DFT results

PBEsol predicts that the (001) surface of ZnVO3 in Pnma (10.1 Å film) has an electron work function of 4.7 eV.
HSE06 gives the (110) surface of AuCu4 in #87 (16.5 Å thick film) an electron work function of 4.1 eV.
HISS gives the (100) surface of Ni4Cu3Zn in #139 (5.9 Å thick film) (remark: doubtful) a density of electronic states g(E) within roughly 0.2 eV on either side of the Fermi level of 0.245 states/eV per atom.
r2SCAN predicts that a neutral nitrogen vacancy defect (next to 4 Al) in Ga2Al4N3As3 in #156 (supercell size: 36 atoms, reference: pure elements) has a defect formation enthalpy ΔH_f of 3.7 eV.